Calculated properties

La₂LuAlO₆ (space group Pm)
functional: DFT-PBE
mean electron mass: 0.58 electron masses

gallium niobate (space group Pmc2₁), under +2.25% shear between [100] and [010]
functional: DFT-PBE
remark: doubtful
mean electron mass: 2.33 electron masses

NaCrSe2 (space group R-3m)
functional: DFT-PBEsol
mean electron mass: 0.37 electron masses

Sc₃In₃AlN₇ (space group Cm), under biaxial strain of +1% in the (001) plane
functional: DFT-PBEsol
mean electron mass: 0.49 electron masses

Pb3ZrTi2O9 (space group Cm)
functional: DFT-PBEsol
remark: doubtful
mean electron mass: 0.83 electron masses

LaSiGeTaO₈ (space group I4̄m2), under biaxial strain of -1.5% in the (100) plane
functional: AM05
remark: doubtful
mean electron mass: 2.06 electron masses

In₅Al₂PAs₆ (space group Imm2), under biaxial strain of -0.5% in the (001) plane
functional: DFT-PBE
mean electron mass: 0.03 electron masses

Pb₅STe₄ (space group I4/mmm)
functional: revPBE
mean electron mass: 0.20 electron masses

cesium hexafluoroarsenate (space group R3̄)
functional: DFT (LDA)
mean electron mass: 0.85 electron masses

SnSi2O6 (space group C222), at 12 GPa
functional: DFT (LDA)
mean electron mass: 0.47 electron masses

W3MoSe6Te2 (space group Pmm2), +5.4% shear strain between [010] and [001]
functional: PBE+D3(BJ)
mean electron mass: 0.71 electron masses

AgHgAsS₃ (space group Cc), (001) plane strained biaxially by +1%, remaining dimensions unchanged
functional: DFT-PBE
mean electron mass: 0.51 electron masses